{"formula": "α-cristobalite SiO2(101) with 4.9 single silanols per nm²", "case": "adsorbed product of the step O-Ni(C5H5)* + H2S → O-Ni(SH)* + CpH (earlier: NiCp2 binds at O-H and loses Cp as CpH), coverage 0.61 per nm²", "xc": "r²SCAN on r²SCAN+rVV10 geometries", "remark": "the product may have lower forms", "shift of the vacuum level by the adsorbate (relative to the adsorbate-free surface) [eV]": -0.18}
{"formula": "clean InAs(110)", "case": "reaction H2O(g) → OH* + H* (dissociative adsorption; OH goes to the In atom and H to the As atom) at two bonded surface atoms (bare In and bare As), 1.57 nm² cell", "xc": "RPBE//r²SCAN+rVV10", "remark": "r2SCAN+rVV10 missed its lab check on barriers", "activation barrier (from the adsorbed state) [eV]": 1.48, "transition-state energy (relative to the separated reactants) [eV]": 1.08, "reverse barrier [eV]": 0.42}
{"formula": "SiH₃–H bond-breaking step SiH₄* → SiH₃* + H* on Si-terminated t-WSi₂(112) with 4.0 N(CH₃)₂ nm⁻² preadsorbed", "case": "A = 1.24 nm²", "xc": "harmonic transition-state theory on rev-vdW-DF2", "remark": "this method missed its lab check on clean surfaces' barriers", "log10 of the forward rate constant in s⁻¹ (200 °C)": 3.4, "log10 of the forward rate constant in s⁻¹ (300 °C)": 4.6, "log10 of the forward rate constant in s⁻¹ (400 °C)": 5.5, "log10 of the backward rate constant in s⁻¹ (300 °C, per site at unit coverages)": 1.0, "log10 of the reaction probability per collision from the gas (300 °C, if the layer doesn't block it)": -7.3}
{"formula": "loss of one H atom from adsorbed N₂H₄ to the Rh(111) surface, leaving NH₂NH* and H*, at a PF₃ precoverage of 3.0 per nm²", "case": "A = 1.01 nm²", "xc": "RPBE//rev-vdW-DF2", "activation barrier from the adsorbed reactant [eV]": 1.03, "reverse activation barrier from the separately adsorbed products [eV]": 1.15, "energy of the transition state less that on the clean surface, both relative to the gas [eV]": 0.00}
{"formula": "single Re adatom on θ-TaN(0001) carrying a complete NH layer on the next N sites", "case": "no chemical reaction with the support", "xc": "r²SCAN+rVV10", "remark": "this method missed its lab check; rests on an intact structure that is metastable against reacting with the surface; the program warned about an electronic state; the slab's magnetism may be an artefact; an idealized termination", "binding energy against the free atom (positive if bound) [eV]": 3.25}
{"formula": "Al₂O₃-covered 4H-SiC(0001)", "case": "O atom (bonded to 4 Al at 1.81 to 2.13 Å; 2.3 Å from the defect's centre; 5.0 Å into the amorphous Al2O3 from the interface at the Si face (0001) of 4H-SiC) at an O vacancy (charge 0; 5.3 Å into the amorphous Al2O3 from the interface at the C face (000-1) of 4H-SiC) in a stack", "xc": "PBEsol ΔSCF on HSE06 geometries", "remark": "atoms' shifts narrowly missed their lab check; one small model of the interface", "final-state (screening) part of the O 1s shift (relative to the mean line inside the amorphous Al2O3 without the defect) [eV]": -0.23}
{"formula": "zircon-type hafnium(IV) silicate", "case": "yttrium-phosphorus pair (Y_Hf–P_Si), lowest-energy structure taken separately for each charge", "xc": "DD-r²SCAN", "remark": "not checked against measurements", "relaxation volume (charge 0) [Å³]": 6.6, "slope of the formation energy with tensile biaxial strain in the (001) plane (charge 0) [meV/%]": -192, "slope of the formation energy with tensile strain under uniaxial stress along [100] (charge 0) [meV/%]": -91}
{"formula": "amorphous Ga-Zn oxide (Ga:Zn = 2:1)", "case": "Ga atom (bonded to 4 O; 2.90 Å from the defect) at interstitial H (charge +1; as a hydroxyl; nearest metals Zn at 2.4 Å, Ga at 2.5 Å, Ga at 2.8 Å, Ga at 2.8 Å and Ga at 2.9 Å)", "xc": "DFT-r2SCAN", "remark": "such values missed their lab check; a learned potential made the glass; includes a lasting rearrangement of the glass", "quadrupole coupling C_Q of ⁷¹Ga [MHz]": 16.1, "field-gradient asymmetry η": 0.87}
{"formula": "ZrSiO4", "sg": "I41/amd", "case": "La on Zr's site next to La on Zr's site, charge -1, spin 1/2, about Cs symmetry, nucleus: O with 1 Si at 1.62 Å and 2 La at 2.39 to 2.41 Å, with the most spin", "xc": "DFT-HSE06", "isotropic ¹⁷O hyperfine coupling a [MHz]": -27.1, "axial ¹⁷O hyperfine coupling b (A∥ = a + 2b) [MHz]": -69.5, "quadrupole coupling eQVzz/h of ¹⁷O [MHz]": -7.82, "field-gradient asymmetry η": 0.62, "net spin on the atom (in its Voronoi cell) [electrons]": 0.432, "net s spin on the atom (in its PAW sphere) [electrons]": 0.007}
{"formula": "amorphous multicomponent oxide with In, Ga and Zn cations in a mole ratio of 1:2:1", "case": "O atom (bonded to 2 In, 1 Ga and 1 Zn; 2.69 Å from the defect) at an O vacancy holding one H (charge -1; as H on metal; the missing O was bonded to 1 In, 1 Ga and 1 Zn; nearest metals In at 1.6 Å, Zn at 1.9 Å, Ga at 2.1 Å, Ga at 3.1 Å and Ga at 3.3 Å)", "xc": "DFT-r2SCAN", "remark": "not checked against measurements; a learned potential made the glass; it may ionize in a larger cell; metals trap two of the electrons, and in HSE06 such forms are almost never as stable as charge +1; includes a lasting rearrangement of the glass; without the cell's charged background, about 0.2 eV higher per unit of positive charge; with the core hole its sign may differ", "initial-state O 1s binding-energy shift (relative to its element's mean in the defect-free film) [eV]": -0.25, "initial-state O 1s binding-energy shift (relative to the same atom without the defect) [eV]": -0.13}
{"formula": "amorphous InZnO_x (In/Zn = 1/3)", "case": "O atom (neighbours Zn at 1.88 Å (which has 3 O), Zn at 1.92 Å (4 O), Zn at 1.98 Å (4 O); 3.53 Å from the defect) at an O vacancy holding one H (charge 0; as H on metal; the missing O was bonded to 1 In and 3 Zn; nearest metals Zn at 1.6 Å, In at 2.1 Å, Zn at 2.1 Å, Zn at 2.1 Å and Zn at 3.1 Å)", "xc": "LAK on r²SCAN geometries", "remark": "not checked against measurements; a learned potential made the glass; it may ionize in a larger cell; this form is never the stable one in HSE06", "isotropic ¹⁷O hyperfine coupling [MHz]": -32.1, "principal ¹⁷O hyperfine value (smallest in size) [MHz]": -23.2, "principal ¹⁷O hyperfine value (middle in size) [MHz]": -23.4, "principal ¹⁷O hyperfine value (largest in size) [MHz]": -49.8}
{"formula": "polar orthorhombic hafnium(IV) oxide", "sg": "Pca2₁, orthorhombic", "case": "nitrogen-carbon pair (N_O–C_O), charge 0, spin 1/2, on the O site with 4 Hf at a mean 2.18 Å and the O site with 4 Hf at a mean 2.18 Å, about C1 symmetry, nucleus: O with 3 Hf at 2.01 to 2.26 Å, 2.59 Å from the atom with the most spin", "xc": "DFT-HSE06", "remark": "the electron may be partly the host's own", "isotropic ¹⁷O hyperfine coupling a [MHz]": -10.6, "axial ¹⁷O hyperfine coupling b (A∥ = a + 2b) [MHz]": -4.23, "quadrupole coupling eQVzz/h of ¹⁷O [MHz]": 1.85, "field-gradient asymmetry η": 0.36, "net spin on the atom (in its Voronoi cell) [electrons]": 0.031, "net s spin on the atom (in its PAW sphere) [electrons]": 0.001}